{"compound": "PbNi₂Sc₂", "space_group": "Immm, no. 71", "method": "GGA-PBEsol", "Debye characteristic temperature from elastic data [K]": 231.4}